First-principles data

C$_2$H$_4$(a) → CH$_2$CH(a) + H(a) on the Ru(10$\bar{1}$1) facet / RPBE//rev-vdW-DF2 / activation barrier from the adsorbed reactant: 0.42 eV / energy of the transition state relative to the gas-phase reactant: -0.36 eV
C$_2$H$_5$* dissociation into CH$_3$* and CH$_2$* on Mo(111) / optB88-vdW//rev-vdW-DF2 (remark: the same calculation in rev-vdW-DF2 missed its lab check) / activation barrier from the adsorbed reactant: 1.07 eV